Q: What does PBEsol on r2SCAN+rVV10 geometries give for a free-standing (111) slab of polar orthorhombic (Pca21) HfO2 with 2 cation layers (polar c axis, 4 O replaced by 2 F apiece on each surface per 45 Å² cell, faces labeled by the as-cut polarization) (remark: not checked against measurements; the film left that phase as it relaxed, and what it became depends on the search; the phase may yet survive in DFT)?
A: The excess energy per surface area (mean of both faces, relative to the crystal and free HF and H2O at 0 K) is -0.862 J/m², the energy relative to the bulk monoclinic (P21/c) phase and free HF and H2O at 0 K is -544.3 meV per cation, the energy change from the bare film (per O replaced by 2 F, taking up HF and giving off H2O, negative if favorable) is -1.504 eV and the vacuum level at the polarization's positive face minus that at its negative face is -0.25 eV.

Task: estimate the one-shot HSE06 on r2SCAN+rVV10 orbitals and geometries result for a free-standing (100) film of 8 cation layers cut from tetragonal (P42/nmc) Hf0.5Zr0.5O2 (indexed on a 3.6 × 3.6 × 5.2 Å cell, Hf and Zr in alternate planes, with 1 × (O replaced by NH) on each face per 37 Å² cell) (remark: not checked against measurements; the film left that phase as it relaxed, and what it became depends on the search).
Answer: excess energy per surface area (mean of both faces, relative to the crystal and free NH3 and H2O at 0 K) 1.663 J/m² and energy relative to the bulk monoclinic (P21/c) phase and free NH3 and H2O at 0 K 606.9 meV per cation